Computed values

crystal  symmetry  system  method  remark  result
SiC  P63mc  interstitial H at the C core of the basal 90° Shockley partial, 4H polytype, Burgers vector 1/3⟨1-100⟩, line along ⟨11-20⟩, glide plane (0001), core structure: glide set, with the single-period reconstruction, one defect per 12.3 Å of line  HSE06 on r2SCAN geometries  not checked against measurements  ground-state charge of the core-segregated defect with EF at the middle of the band gap 0.00 e; stable q (bulk site, EF − EV = Eg/2) 1 e; (0/-1) transition level above the bulk valence band maximum for the defect at the dislocation core 2.03 eV; +1/-1 charge-state transition energy in the bulk crystal, away from the dislocation, referenced to the bulk valence band edge 1.77 eV
rutile GeO2  No. 136  interstitial Li atom (Li_i)  hybrid DFT (HSE06)  -  d_min(Li–O), q = +1 1.74 Å
gaseous Zn(OH)(dmap)⁺  -  doublet, rearranged, cation of: (1-dimethylamino-2-propoxo)(hydroxo)zinc  ωB97X-D3(BJ)  -  Zn Hirshfeld charge 0.66 e; unpaired spin population on zinc from Hirshfeld analysis 0.00
C  Fd-3m  O on C's site next to a vacancy of C, charge 0, spin 1, about C3v symmetry, nucleus: C with 4 C at 1.53 to 1.55 Å, 2.44 Å from the atom with the most spin, mean of 3 alike  PBEsol on HSE06 geometries  -  isotropic HFCC for ¹³C 13.1 MHz; dipolar ¹³C hyperfine coupling constant T (A∥ = a_iso + 2T) 1.81 MHz; spin-up minus spin-down electron count in the atom's Voronoi cell 0.028 electrons
α-TeO2  -  interstitial Al atom (Al_i)  G0W0@r2SCAN + r2SCAN relaxation energies  a lower state may be missing; the host's gap may be too narrow; the carriers probably lie mostly on the host's atoms; not converged with the cell's size; not checked against measurements  transition level (+1/+3) above Ev 2.36 eV
antipolar orthorhombic (Pbca) Hf0.5Zr0.5O2 with Gd on 6.25% of the cation sites and compensating vacancies on 1.56% of the O sites  -  clamped to the polar phase's (111) plane at +1% biaxial strain, in its own lowest orientation, one quasi-random Hf15Zr15Gd2O63 cell  r2SCAN+rVV10  -  effective CN of O 3.4; average bond length of O 2.150 Å
neutral N atom interacting with a neutral Y atom in vacuum  -  most stable electronic state found, E = 0 for the dissociated atoms  scalar-relativistic PBE0  not checked against measurements  interaction energy at a separation of 0.15 Å 9084.4 eV; interaction energy at a separation of 0.2 Å 5302.3 eV; interaction energy at a separation of 0.25 Å 3426.1 eV; interaction energy at a separation of 0.3 Å 2274.4 eV; interaction energy at a separation of 0.35 Å 1553.5 eV; interaction energy at a separation of 0.4 Å 1093.6 eV
substitutional nitrogen impurity (N_O) in amorphous In-Ga-Zn-O of composition In:Ga:Zn = 3:2:1  -  -  HISS  a learned potential made the glass; not checked against measurements, and a related check on crystals missed  σ of ε(+1/-1) over sites 0.27 eV; intersite standard deviation of the height of the (+1/-1) level above the top of the valence band 0.28 eV
clean surface of InGaZnO4 in the amorphous phase  -  Si atom (bonded to 3 Cl and Si, and to O of the surface) of intact adsorbed Si2Cl6, coverage 0.86 × 10¹⁴ cm⁻²  r2SCAN ΔSCF on r2SCAN+rVV10 geometries  its lab check passed, but had no case like this; one small patch, and a learned potential made the glass; at best metastable, as a reacted form is lower  Si 2p3/2 core ionization energy (relative to the vacuum level of the surface with no adsorbate, calibrated using one experimental peak) 108.65 eV
the gas-phase reaction Sc(MeCp)3 + H2O → Sc(MeCp)2(OH) + MeCpH  -  -  r2SCAN-D4//PBE0-D3(BJ)  not checked against measurements; the reactants first form a complex; the barrier from the reactants' complex may be much higher  ΔH^‡ at 298 K for one step, referenced to isolated reactants -42.3 kJ mol⁻¹
amorphous indium-zinc oxide (1:2 In:Zn)  -  Zn atom (neighbours O at 2.00, 2.01, 2.03, 2.31, 2.33 and 2.45 Å; nearest metal Zn at 2.81 Å; 4.63 Å from the defect) at an O vacancy (charge +1; the missing O was bonded to 2 In and 1 Zn; nearest metals Zn at 1.7 Å, In at 1.8 Å, In at 2.3 Å, In at 3.3 Å and Zn at 3.6 Å)  LAK on r2SCAN geometries  a learned potential made the glass; this form is never the stable one in HSE06  local s spin magnetization inside the PAW sphere 0.001 electrons; l = 1 projected spin population in the atom's PAW augmentation sphere 0.001 electrons; d component of the site-projected spin magnetisation (PAW sphere) 0.002 electrons
Mo  No. 229  free-standing 1.78 nm thick (110) film, thickness of 8 atomic planes  PBEsol + non-self-consistent spin-orbit coupling on rescaled r2SCAN geometries  -  DOS at EF 0.708 states/(eV atom)
a shorted capacitor of tetragonal (P4mm) BaTiO3 (001) between VN(001) electrodes  -  17 cation planes thick, ending in TiO2, rock-salt VN strained to fit the film, abrupt single-domain model  RPBE on r2SCAN+rVV10 geometries  the same calculation in r2SCAN+rVV10 missed its lab check; carriers spilled into the film in r2SCAN+rVV10, so barriers and fields reflect a pinned band edge, not the interface; includes any change in the interface's bonding  change in electron barrier height on polarisation reversal (pointing away from the electrode minus towards it) 0.10 eV
diamond cubic Si  Fd-3m  Mn on Si's site, net spin 4 μB at charge -1 and 5 μB at charge -2  HSE06 + one-dimensional multiphonon theory  such values missed their lab check badly, and real capture can be far faster  electron-capture cross section of the -1 charge state at room temperature, direct multiphonon process 1.3e-17 cm²; electron-capture cross section of the -1 charge state at 150 K, direct multiphonon process 5.4e-18 cm²; electron-capture cross section of the -1 charge state at 450 K, direct multiphonon process 1.8e-17 cm²; nonradiative electron capture coefficient at room temperature, direct multiphonon emission, for a center initially in charge state -1 2.8e-10 cm³/s; thermal activation energy of σn near 300 K, electron capture at q = -1 0.02 eV
wurtzite ZnO  No. 186  Pd incorporated on the Zn sublattice (Pd_Zn), μ_tot(q = +1) = 3 μB, μ_tot(q = 0) = 2 μB  DD-r2SCAN + one-dimensional multiphonon theory with HSE06 coupling  such values missed their lab check badly, and real capture can be far faster  hole capture cross section by direct multiphonon emission at room temperature for the defect in charge state 0 7.4e-17 cm²
Ga dangling bond back-bonded to three N atoms near the interface of Si3N4 on the polar faces of Al0.25Ga0.75N  -  0.6 Å into the Al0.25Ga0.75N from interface 1, the metal face, (0001), of Al0.25Ga0.75N against Si3N4, total charge 0, reaction: Ga-H + H′2 → Ga-H′ + HH′  hybrid DFT (HSE06)  one path at one site in one model; the bonds that change differ from those named; not checked against measurements  initial-state energy relative to the isolated neutral passivated site and gas-phase H2 0.85 eV; transition-state energy ETS referenced to the isolated neutral passivated dangling bond and H2(g) 1.77 eV; energy of the final configuration relative to an isolated uncharged passivated centre and one H2 molecule in vacuum 0.85 eV
neutral He atom interacting with a neutral Ta atom in vacuum  -  lowest electronic state found, unrestricted calculation  scalar-relativistic PBE0  unlike r2SCAN's  number of spin-up minus spin-down electrons with the atoms 0.8 Å apart 1; number of spin-up minus spin-down electrons with the atoms 1.6 Å apart 3; number of spin-up minus spin-down electrons with the atoms 1.8 Å apart 3
the gas-phase reaction MoOF4 + SiH(NH2)3 → MoH(OSi(NH2)3)F4  -  second reactant: a molecular model of a hydride on nitride; surface modeled: silicon nitride  transition-state theory with Eckart tunneling on r2SCAN-D4//ωB97X-D3(BJ)  not checked against measurements; another of the model's groups binds in the highest saddle, which may lie too low  log10 of the high-pressure-limit rate constant (cm³ molecule⁻¹ s⁻¹) at 100 °C -23.1; log10 of the high-pressure-limit rate constant (cm³ molecule⁻¹ s⁻¹) at 200 °C -21.6; log10 of the high-pressure-limit rate constant (cm³ molecule⁻¹ s⁻¹) at 300 °C -20.6; log10 of the high-pressure-limit rate constant (cm³ molecule⁻¹ s⁻¹) at 400 °C -19.9
SiO2(101) (α-cristobalite, OSiMe3: 2.4 nm⁻², OH: 2.4 nm⁻²)  -  surface C atom (bonded to 3 H, and to Cl of the adsorbate; 1.3 Å below the adsorbate-free surface's top heavy atom) beside reacted Cl2 (split into CH3Cl (with CH3 from the slab, with no bond to the surface) and Cl (on Si)), coverage 0.61 × 10¹⁴ cm⁻²  r2SCAN on r2SCAN+rVV10 geometries  one of several forms of this termination; other products may be lower  Bader effective charge of carbon in the ground state 0.06 e; atoms-in-molecules (AIM) charge on C with the core vacancy present and its charge counted -0.93 e
gas-phase reaction Si(OCH3)3(CH2CH2CH3) + cyclo[CH2SiH2CH2SiH2] → Si(OCH3)2(CH2CH2CH3)(CH2SiH2CH2SiH2OCH3)  -  second reactant: a molecular model of a carbosilane ring of two Si; surface modeled: a low-k organosilicate  ωB97M-V//ωB97X-D3(BJ)  not checked against measurements  enthalpy of the singlet transition state relative to the separated reactants at 298 K 140.8 kJ mol⁻¹
transfer of the cyclo-C(CHCH3)CHCHCHCH ligand from the Rh adatom of Rh(cyclo-C(CHCH3)CHCHCHCH)* to the Rh(211) surface  -  -  rev-vdW-DF2  close to its periodic image, so may depend on the cell's size  Rh–C distance in the transition state, breaking bond 2.89 Å; ν_imag of the transition state (magnitude, slab frozen) 9 cm-1; transition-state net Bader charge of the adsorbate -0.24 e; zero-point energy contribution to the forward activation barrier -0.04 eV
rutile cell of 8 TiO2 formula units in which silicon replaces 2 of the titanium atoms  -  fixed-strain, single-domain calculation at 0 K on one stress-free quasirandom Cm structure, a ≤ b in the ideal rutile basis  DFT (LDA)  the same calculation in r2SCAN+rVV10 missed its lab check; the cell is polar, so this may be a frozen ferroelectric's response; its symmetry isn't settled; undoped rutile TiO2 comes out much too soft  εr along b between E = −1 and +1 MV/cm 102; change in b-axis polarization from 0 to 1 MV/cm, for the stiffer sign of the field 8.32 μC/cm²; energy-storage density W at E = 1 MV/cm (E ∥ b, stiffer polarity) 3.30 J/cm³; field-induced polarization at 1 MV/cm along b in the softer sense 9.51 μC/cm²; charged energy density for a b-axis field of 1 MV/cm with the dielectrically softer polarity 3.94 J/cm³
surface dissociation step AlClF* + * → AlF* + Cl* on Al/Ir-terminated IrAl(110)  -  -  RPBE//rev-vdW-DF2  this method puts whole depositions too far uphill  energy of reaction with all species adsorbed separately 0.36 eV
3C-SiC (space group F-43m) doped with 1.8×10²¹ cm⁻³ Ge occupying 3.7% of the C sites  -  periodically repeated neutral dopants, lattice constants fixed at the undoped r2SCAN values, no SOC  TASK on r2SCAN geometries  not checked against measurements  Ω_cell × rms electron–dopant matrix element Mkk′ for k and k′ 0.96 Å⁻¹ apart at 0.89 eV from the band edge 63 eV Å³
otherwise H-covered Ge(001)-2×1  -  reaction SiH2* → Si* + H2(g) (elimination from an adsorbed fragment; the group's H leaves with one of its own H atoms) bridging neighbouring atoms of two dimers in one row (Ge and Ge), 2.56 nm² cell  transition-state theory on rev-vdW-DF2//r2SCAN+rVV10  not checked against measurements  lg(k/s⁻¹) at 300 °C -1.9; lg(k/s⁻¹) at 400 °C 0.4; lg(k/s⁻¹) at 500 °C 2.2
yttrium-doped Al0.83Sc0.17N, rocksalt phase, doping level 12.5% of cation sites  -  stress-free, Al34Sc8Y6N48 SQS supercell, one configuration  r2SCAN+rVV10  not checked against measurements  a 4.270 Å
zinc blende GaN doped with 8.33% Lu on the cation sites  -  stress-free, Ga44Lu4N48 SQS supercell, one configuration  DFT (LDA)  not checked against measurements  relative energy with respect to the wurtzite phase 19.3 meV per formula unit
β-Si3N4  -  Ta incorporated on the Si sublattice (Ta_Si), charge +1, atom: Si with 4 N at 1.72 to 1.76 Å, 3.0 Å from the defect  DFT (r2SCAN)  -  ground-state partial charge on silicon from Bader analysis 3.09 e; Bader charge difference Δq of Si (defective minus pristine crystal) 0.01 e
gas-phase reaction [V(OH)4]2 → 2 V(OH)4  -  -  a collision-limit estimate on PBE0-D3(BJ)  not checked against measurements; a ground state's spin is unsure  log10 of the upper limit to the high-pressure-limit rate constant (s⁻¹) at 200 °C 10.8; log10 of the upper limit to the high-pressure-limit rate constant (s⁻¹) at 300 °C 12.5
formation of [Cd(C6H5N3)(H2O)5]²⁺ from [Cd(H2O)7]²⁺ and C6H5N3 with release of 2 H2O in aqueous solution  -  ligand, in any protonation state: benzotriazole  r2SCAN-D4/SMD//B3LYP-D4 with 12 explicit outer waters  the same calculation in ωB97M-V/SMD missed its lab check; the method's mean absolute error on like measurements is 1.9 log units  binding constant expressed as log10 K at 25 °C 2.4
rock-salt MgO  -  Na–vacancy complex (Na_Mg–V_O), ground-state structure at each charge state q  hybrid DFT (HSE06)  the supercell may bias an open shell's anisotropy; not checked against measurements  (dE_f/dε_∥)_min over orientations, (001) biaxial strain, tension positive, q = 0 -127 meV/%; biaxial strain coefficient of the defect formation energy ((001) plane, tensile positive), highest value over all orientations, charge state 0 -67 meV/%; dE_f/dε for uniaxial stress ∥ [110] (ε > 0 in tension, q = 0, min. over orientations) -61 meV/%; rate of change of the formation energy with uniaxial-stress tensile strain along [110], q = 0, highest value over orientations -32 meV/%
Ru2P  No. 62  r2SCAN-relaxed structure, b < a < c  r2SCAN + Boltzmann transport with a constant relaxation time  this method missed its lab check on Hall coefficients for a constant mean free path; a component's sign depends on the scattering that is assumed  ordinary low-field Hall coefficient RH for B ∥ a at 295 K (negative for electrons) -5.15 ×10⁻¹⁰ m³/C; 295 K ordinary Hall coeff. (low field, B along b, − for electrons, + for holes) -10.3 ×10⁻¹⁰ m³/C; ordinary Hall resistivity per unit field ρH/B at 295 K for weak B along c (negative for electron-like conduction) -5.43 ×10⁻¹⁰ m³/C; orientationally averaged weak-field ordinary Hall coefficient at 295 K -6.96 ×10⁻¹⁰ m³/C